Calculated properties

Formula & Space group & System & Functional & Remark & Result \\
\hline
wurtzite AlN & P6$_3$mc, #186 & nitrogen–nitrogen complex (N$_{\mathrm{i}}$–N$_{\mathrm{i}}$), defect charge of -2 & r2SCAN meta-GGA & such values missed their lab check & initial-state N 1s core-level binding-energy shift relative to the perfect crystal, averaged over 2 atoms 3.8 Å from the defect center -1.21 eV; N 1s XPS binding energy shift from the pristine host (initial-state approximation, one atom 4.0 Å away from the defect center) -1.29 eV; N 1s XPS binding energy shift from the pristine host (initial-state approximation, one atom 4.1 Å away from the defect center) -1.25 eV \\
wurtzite GaN & P6$_3$mc, #186 & antisite nitrogen on the gallium sublattice, defect charge of 0 & r2SCAN meta-GGA & such values missed their lab check & N 1s XPS binding energy shift from the pristine host (initial-state approximation, one atom 0.0 Å away from the defect center) 3.43 eV; initial-state N 1s core-level binding-energy shift relative to the perfect crystal, averaged over 2 atoms 1.5 Å from the defect center 1.49 eV; N 1s XPS binding energy shift from the pristine host (initial-state approximation, one atom 1.6 Å away from the defect center) 1.48 eV; N 1s XPS binding energy shift from the pristine host (initial-state approximation, one atom 2.7 Å away from the defect center) -1.76 eV; N 1s XPS binding energy shift from the pristine host (initial-state approximation, one atom 3.1 Å away from the defect center) -0.14 eV \\